DFT results

optB88-vdW//rev-vdW-DF2 run on Ni(iPr-amd)2 adsorbed on Al-terminated Ni2Al3(10-11), iPr-amd: N,N'-diisopropylacetamidinate (remark: the same calculation in rev-vdW-DF2 missed its lab check on binding energies; some starts fell apart, so it may be short-lived) finished: harmonic free energy of adsorption at 10 Pa (200 °C) = -3.58 eV, harmonic free energy of adsorption at 10 Pa (300 °C) = -3.20 eV, harmonic free energy of adsorption at 10 Pa (400 °C) = -2.82 eV